Simulation summary

A Hf_{i} center in c-Si (charge +2, spin 1, about C3v symmetry, nucleus: Si with 4 Si at 2.33 to 2.44 Å and 1 Hf at 2.56 Å, 2.56 Å from the atom with the most spin) was studied in DD-PBE0 on HSE06 geometries (remark: the ground state is unsure), where its spin-up minus spin-down electron count in the atom's Voronoi cell equals 0.076 electrons.